[DFT-r2SCAN] monoclinic ZrO₂ (space group P2₁/c), Si dopant on a Zr site neighboring a Hf dopant on a Zr site (SiZr–HfZr), charge 0 (remark: such values missed their lab check): initial-state ΔBE(O 1s) vs. defect-free crystal (single atom at r = 2.9 Å from defect center) = -0.02 eV, oxygen 1s initial-state core-level shift (CLS) in binding energy with respect to the pristine crystal, for the one atom with the lower value among 2 inequivalent types 3.1 Å from the center of the defect = -0.62 eV, initial-state O 1s core-level binding energy shift relative to the pristine crystal for an atom 3.1 Å from the defect center (higher value of 2 inequivalent site types at that distance) = 0.57 eV, initial-state ΔBE(O 1s) vs. defect-free crystal (single atom at r = 3.4 Å from defect center) = -0.12 eV, initial-state ΔBE(O 1s) vs. defect-free crystal (single atom at r = 3.8 Å from defect center) = 0.01 eV, initial-state ΔBE(O 1s) vs. defect-free crystal (single atom at r = 4.2 Å from defect center) = -0.44 eV
[DFT-r2SCAN] m-HfO₂, interstitial Cu atom neighboring a La dopant on a Hf site (Cuᵢ–La(Hf)), charge -2 (remark: such values missed their lab check): initial-state ΔBE(O 1s) vs. defect-free crystal (single atom at r = 1.7 Å from defect center) = -0.46 eV, initial-state ΔBE(O 1s) vs. defect-free crystal (single atom at r = 2.0 Å from defect center) = -0.47 eV, oxygen 1s initial-state core-level shift (CLS) in binding energy with respect to the pristine crystal, for the one atom with the lower value among 2 inequivalent types 2.4 Å from the center of the defect = -0.68 eV, initial-state O 1s core-level binding energy shift relative to the pristine crystal for an atom 2.4 Å from the defect center (higher value of 2 inequivalent site types at that distance) = -0.56 eV, initial-state ΔBE(O 1s) vs. defect-free crystal (single atom at r = 2.5 Å from defect center) = 0.33 eV, initial-state ΔBE(O 1s) vs. defect-free crystal (single atom at r = 3.2 Å from defect center) = -0.80 eV
[DFT-r2SCAN] cubic Y₂O₃, Ge dopant on an Y site neighboring a F dopant on an O site (GeY–FO), charge -2, on the Y site with 6 O at 2.25 to 2.33 Å (remark: such values missed their lab check): initial-state ΔBE(O 1s) vs. defect-free crystal (single atom at r = 2.9 Å from defect center) = -0.09 eV, mean initial-state O 1s binding energy shift from the pristine crystal for 2 atoms at 3.1 Å from the defect centre, 3rd highest in value of 3 inequivalent sets there = -1.00 eV, initial-state O 1s core-level shift (ΔBE) from pristine bulk for one atom in the shell 3.1 Å from the defect center, ranked 2nd of the shell's 3 site classes by decreasing value = -0.44 eV, oxygen 1s initial-state core-level shift (CLS) in binding energy with respect to the pristine crystal, for the one atom with the highest value among 3 inequivalent types 3.1 Å from the center of the defect = -0.37 eV, initial-state ΔBE(O 1s) vs. defect-free crystal (single atom at r = 3.2 Å from defect center) = -0.08 eV, initial-state ΔBE(O 1s) vs. defect-free crystal (single atom at r = 3.4 Å from defect center) = -0.39 eV
[DFT-r2SCAN] HfZrO4 (space group Pc), Y on Hf's site next to a vacancy of O, polar orthorhombic phase, Hf and Zr in alternate (001) planes, charge -1, on the O site with 2 Hf at 2.12 to 2.24 Å and 2 Zr at 2.15 to 2.26 Å (remark: such values missed their lab check): initial-state ΔBE(O 1s) vs. defect-free crystal (single atom at r = 2.2 Å from defect center) = -0.16 eV, initial-state ΔBE(O 1s) vs. defect-free crystal (single atom at r = 2.3 Å from defect center) = -0.29 eV, initial-state ΔBE(O 1s) vs. defect-free crystal (single atom at r = 2.4 Å from defect center) = -0.31 eV, oxygen 1s initial-state core-level shift (CLS) in binding energy with respect to the pristine crystal, for the one atom with the lower value among 2 inequivalent types 2.7 Å from the center of the defect = -0.46 eV, initial-state O 1s core-level binding energy shift relative to the pristine crystal for an atom 2.7 Å from the defect center (higher value of 2 inequivalent site types at that distance) = 0.01 eV, initial-state ΔBE(O 1s) vs. defect-free crystal (single atom at r = 2.9 Å from defect center) = -0.42 eV
[DFT-r2SCAN] zircon-type HfSiO₄, interstitial H atom neighboring an Al dopant on a Si site (Hᵢ–Al(Si)), charge 0 (remark: such values missed their lab check): initial-state ΔBE(O 1s) vs. defect-free crystal (single atom at r = 2.9 Å from defect center) = 0.03 eV, initial-state ΔBE(Si 2p) vs. defect-free crystal (single atom at r = 2.9 Å from defect center) = 0.09 eV, initial-state ΔBE(O 1s) vs. defect-free crystal (single atom at r = 3.3 Å from defect center) = -0.04 eV, initial-state ΔBE(O 1s) vs. defect-free crystal (single atom at r = 3.4 Å from defect center) = 0.07 eV, initial-state ΔBE(O 1s) vs. defect-free crystal (single atom at r = 4.9 Å from defect center) = 0.23 eV
[DFT-r2SCAN] rhombohedral LaAlO₃ (space group R3̄c), interstitial H atom neighboring a F dopant on an O site (Hᵢ–F(O)), charge 0 (remark: such values missed their lab check): initial-state ΔBE(O 1s) vs. defect-free crystal (single atom at r = 2.5 Å from defect center) = 0.14 eV, oxygen 1s initial-state core-level shift (CLS) in binding energy with respect to the pristine crystal, for the one atom with the lower value among 2 inequivalent types 2.6 Å from the center of the defect = 0.03 eV, initial-state O 1s core-level binding energy shift relative to the pristine crystal for an atom 2.6 Å from the defect center (higher value of 2 inequivalent site types at that distance) = 0.14 eV, initial-state ΔBE(O 1s) vs. defect-free crystal (single atom at r = 2.7 Å from defect center) = 0.01 eV, initial-state ΔBE(O 1s) vs. defect-free crystal (single atom at r = 2.8 Å from defect center) = -0.17 eV, oxygen 1s initial-state core-level shift (CLS) in binding energy with respect to the pristine crystal, for the one atom with the lower value among 2 inequivalent types 2.9 Å from the center of the defect = -0.33 eV
[DFT-r2SCAN] alpha-Al₂O₃ (space group R3̄c), native O interstitial neighboring a Si dopant on an Al site (Oᵢ–Si(Al)), charge -3 (remark: such values missed their lab check): initial-state ΔBE(O 1s) vs. defect-free crystal (single atom at r = 0.2 Å from defect center) = -1.69 eV, initial-state ΔBE(O 1s) vs. defect-free crystal (single atom at r = 2.1 Å from defect center) = -1.16 eV, oxygen 1s initial-state core-level shift (CLS) in binding energy with respect to the pristine crystal, for the one atom with the lower value among 2 inequivalent types 2.2 Å from the center of the defect = -2.51 eV, initial-state O 1s core-level binding energy shift relative to the pristine crystal for an atom 2.2 Å from the defect center (higher value of 2 inequivalent site types at that distance) = -1.91 eV, initial-state ΔBE(O 1s) vs. defect-free crystal (single atom at r = 2.5 Å from defect center) = -2.28 eV, oxygen 1s initial-state core-level shift (CLS) in binding energy with respect to the pristine crystal, for the one atom with the lower value among 2 inequivalent types 3.5 Å from the center of the defect = -1.02 eV